Simulation summary

La4Mg6IrSn6 (No. 229); DFT-r2SCAN; volume 25.0 Å³ per atom